First-principles data

crystal	space group	case	functional	remark	result
Sr3MgN	R-3m	P substituting for N, 1 in 7	SevenNet-l3i5 (machine-learned potential)	-	energy of substitution -1.21 eV
CoPd2Se4	C2/m	-	SCAN	-	D(E) averaged from about 0.4 eV below to about 0.4 eV above EF 0.536 states/eV per atom
orthorhombic BaGePd3	Imma	neutral missing Ge atom (V_Ge), 30-atom cell	HSE06	-	D(E) averaged from about 0.4 eV below to about 0.4 eV above EF 0.301 states/eV per atom
tetragonal MnPdPt14	P4/mmm	neutral C interstitial (C_i), 32-atom cell	PBEsol	-	largest displacement of a host atom 0.087 Å
trigonal Co2CuNi	P3m1	-	PBEsol	-	magnetic moment 0.93 μ_B/atom
MgIrAgIn	F-43m	-	PET-OMAD-S (machine-learned potential)	-	shear modulus (VRH average) 26.90 GPa; Hill Young's modulus EH 75.26 GPa; elastic tensor component C11 128.1 GPa; elastic tensor component C12 122.3 GPa; elastic tensor component C44 76.44 GPa; νH 0.399
monoclinic NbP2	C2/m	-	PBEsol	-	average volume per atom 15.6 Å³/atom
tetragonal La3N6Ta2	I4/mmm	-	HSE06	-	calculated band-gap energy 0.00 eV
rhombohedral CdGeIn2O6	R3	neutral missing In atom (V_In) (site 1 of 2), 40-atom cell	PBEsol	-	calculated largest energy gap near the Fermi level 0.706 eV; calculated E_gap (HOMO-LUMO) 0.021 eV
PdNi4	-	(110) film, about 8 Å thick ({210} on the underlying cubic axes), with Pt for the outermost Ni	HSEsol	-	magnetic moment 0.73 μ_B/atom
monoclinic O4WZn	-	-	PBEsol	doubtful	hole conductivity effective mass (directional harmonic mean) 1.558 m0
tetragonal Fe3LaTa2	P4/mmm	(110) facet, 8.6 Å film	HSE06	-	magnetic moment 0.80 μ_B/atom
tetragonal Ba2FeO6Sr	I4/m	S-on-O substitution (S_O) (site 1 of 2), 1 in 24	PBEsol	-	D(E) averaged from about 0.4 eV below to about 0.4 eV above EF 0.527 states/eV per atom; spin polarization ratio near the Fermi energy -44.28 %; net spin magnetization integrated over the cell 16 μ_B; highest spin moment of any atom 2.243 μ_B
triclinic BaInPt2Sn	P-1	neutral Sn on the In site (Sn_In), 30-atom cell	HSE06	-	D(E) averaged from about 0.4 eV below to about 0.4 eV above EF 0.444 states/eV per atom
C-type O7Si2Yb2	-	N-on-O substitution (N_O) (site 1 of 3), 4.76% N	r2SCAN	-	unit-cell edge length a 6.802 Å; lattice parameter b 8.881 Å; cell length c 4.776 Å; average distance from the dopant site to its 2 nearest neighbors 1.685 Å; change in average atomic volume 0.583 %
tetragonal Co5Ga4Ge	P4/mmm	-	HSE06	-	magnetic moment 0.42 μ_B/atom